Crystal, Symmetry, Case, Functional, Total energy per atom referenced to zero strain [meV/atom], ⟨σ∥⟩ (tension positive) [GPa]
CdN₂Si, "I-42d, no. 122", under biaxial strain of +2.4% in the (001) plane, DFT (r2SCAN), 8.682, 4.824